## Y₂Ni₂SiC (space group Immm)
DFT (r2SCAN) results
interband contribution to ε2 at 0.5 eV: 32
interband contribution to ε2 at 0.75 eV: 22
interband contribution to ε2 at 1 eV: 22
interband contribution to ε2 at 1.25 eV: 15
interband contribution to ε2 at 1.5 eV: 10
interband contribution to ε2 at 2 eV: 11